Relaxed structures from a DFT study of these cases:
- solid Fe(C14H16) (C14H16 has SMILES CC(CCc1ccc[cH-]1)c1ccc[cH-]1); molecular crystal
- gaseous Fe(C14H16) (C14H16 has SMILES CC(CCc1ccc[cH-]1)c1ccc[cH-]1)

They can include metastable forms, forms that only their symmetry keeps from distorting, and reference structures, such as a clean host or a free molecule. Many lattices were held, and may come from another functional.

The crystal (Fe(C14H16)), relaxed in rev-vdW-DF2 with the lattice free:
{"group": "P2_1/c", "cell": {"a": 9.575, "b": 7.582, "c": 15.679, "beta": 110.47}, "sites": [["C", "4e", 0.0019, 0.541, 0.8823], ["C", "4e", 0.0197, 0.5371, 0.2048], ["C", "4e", 0.1196, 0.1602, 0.6286], ["C", "4e", 0.1555, 0.0311, 0.77], ["C", "4e", 0.2116, 0.7048, 0.5866], ["C", "4e", 0.216, 0.1548, 0.7223], ["C", "4e", 0.2196, 0.6446, 0.6749], ["C", "4e", 0.2251, 0.5227, 0.3683], ["C", "4e", 0.2312, 0.1349, 0.9314], ["C", "4e", 0.3315, 0.6729, 0.0986], ["C", "4e", 0.343, 0.7312, 0.7426], ["C", "4e", 0.3817, 0.6039, 0.3914], ["C", "4e", 0.3847, 0.7192, 0.8441], ["C", "4e", 0.4126, 0.6571, 0.1946], ["Fe", "4e", 0.1977, 0.5889, 0.1672], ["H", "4e", 0.0499, 0.1379, 0.2806], ["H", "4e", 0.0922, 0.5131, 0.9461], ["H", "4e", 0.1189, 0.1882, 0.9193], ["H", "4e", 0.128, 0.6663, 0.5219], ["H", "4e", 0.1373, 0.2389, 0.5752], ["H", "4e", 0.1421, 0.5546, 0.6894], ["H", "4e", 0.1523, 0.6256, 0.3809], ["H", "4e", 0.2807, 0.0954, 0.0034], ["H", "4e", 0.3002, 0.2422, 0.9193], ["H", "4e", 0.3084, 0.6254, 0.8598], ["H", "4e", 0.3208, 0.226, 0.7515], ["H", "4e", 0.3557, 0.6027, 0.0447], ["H", "4e", 0.4286, 0.625, 0.4657], ["H", "4e", 0.4559, 0.508, 0.375], ["H", "4e", 0.4942, 0.0683, 0.2734], ["H", "4e", 0.4984, 0.6637, 0.8741]]}

A free molecule (14 C, 1 Fe and 16 H atoms), relaxed in rev-vdW-DF2:
31
pbc="F F F"
H 2.352 2.163 -2.484
H 3.273 0.914 -1.601
H 2.534 2.266 -0.714
H -0.065 2.386 -2.169
H -0.087 2.292 -0.404
H -1.496 0.316 -2.305
H -2.282 1.697 -1.529
H 0.984 0.092 -2.252
H -2.126 -0.639 3.083
H -2.281 -2.816 1.468
H 1.329 -0.886 3.139
H 1.217 -3.072 1.532
H -1.724 1.536 1.521
H -1.979 -1.973 -1.095
H 1.3 1.314 1.567
H 1.125 -2.209 -1.04
C 2.391 1.571 -1.557
C -0.129 1.679 -1.323
C -1.481 0.946 -1.397
C 1.104 0.751 -1.37
C -2.06 -0.638 1.997
C -2.142 -1.787 1.145
C 1.301 -0.882 2.052
C 1.241 -2.035 1.204
C -1.857 0.514 1.168
C -1.992 -1.34 -0.209
C 1.295 0.283 1.215
C 1.202 -1.579 -0.154
C -1.796 0.086 -0.206
C 1.216 -0.14 -0.16
Fe -0.365 -0.815 0.874
